DFT results

At the GGA-PBEsol level, In2Al2S5O (No. 5) (under uniaxial strain of -2% in the [100] direction) shows a mean electron mass of 0.15 electron masses. According to GGA-PBEsol, ordered In0.2Ga0.4Al0.4N (No. 160) has a mean electron mass of 0.18 electron masses. According to PBEsol+U, ordered CuGa0.5Al0.5O2 (No. 164) has a mean electron mass of 0.48 electron masses. At the LAK level, Cd3Mg4S4Se3 (No. 160) (+2.4% (11-20) biaxial strain) (remark: doubtful: the differences between the cells may be largely numerical noise or rounding) shows a mean electron mass of 0.24 electron masses. According to GGA-PBEsol, Rb2K3Cl5 (C2/m) (-2% biaxial strain in the (001) plane) has a mean electron mass of 0.37 electron masses. According to r²SCAN, Hf2ZrSnO8 (No. 160) (remark: doubtful) has a mean electron mass of 1.52 electron masses. At the LDA level, InGaAl2O6 (Cm) (+1% uniaxial strain along [001]) shows a mean electron mass of 0.30 electron masses. According to PBE+D3, SnGe2SiO8 (Pm) has a mean electron mass of 0.24 electron masses. According to GGA-PBEsol, In5AlP6 (Cm) (-2% uniaxial strain along [001]) has a mean electron mass of 0.08 electron masses. At the PBE+D3(BJ) level, SnPtS4 (No. 12) (under uniaxial strain of +1.5% in the [001] direction) shows a mean electron mass of 0.57 electron masses. At the LDA level, Ge2In2O5 (No. 164) (lattice fixed to that of Ge2Ga2O5) shows a mean electron mass of 0.19 electron masses. According to GGA-PBE, a free-standing 2D crystal of YInTe2Cl2 has a mean electron mass of 0.84 electron masses. According to LDA, BaAlSiH (P3m1) (-1% biaxial strain in the (0001) plane) has a mean electron mass of 0.25 electron masses. At the optB88-vdW level, ordered Mg0.5Zn0.5WO4 (No. 3) shows a mean electron mass of 1.68 electron masses. According to r²SCAN, InAl2P2As (No. 44) has a mean electron mass of 0.34 electron masses. At the LDA level, GeScSb3Te7 (No. 156) (remark: doubtful: the gap is so narrow that the bands may be inverted) shows a mean electron mass of 0.17 electron masses. At the revTPSS level, a free-standing 2D crystal of ordered Bi2Se1.5Te1.5 shows a mean electron mass of 0.10 electron masses. According to TASK, ordered GeS0.5Se0.5 (No. 31) has a mean electron mass of 0.28 electron masses. According to GGA-PBEsol, Pb3LaTa3O12 (No. 160) (under uniaxial strain of +1% in the [0001] direction) (remark: doubtful: the result may have an error that comes from the set-up or the analysis) has a mean electron mass of 0.77 electron masses. At the rSCAN level, YCl3 (No. 176) (pressurized to 1 GPa) shows a mean electron mass of 1.15 electron masses. At the r²SCAN+D3(BJ) level, Ta2NbAsO10 (No. 38) shows a mean electron mass of 1.79 electron masses. At the r²SCAN level, ordered ScIn0.5Ga0.5O3 (No. 146) shows a mean electron mass of 0.41 electron masses. At the GGA-PBEsol level, Mn2BiI (No. 156) (remark: doubtful) shows a mean electron mass of 0.43 electron masses. At the optB88-vdW level, Mg2Cd2O3S (No. 123) shows a mean electron mass of 0.18 electron masses.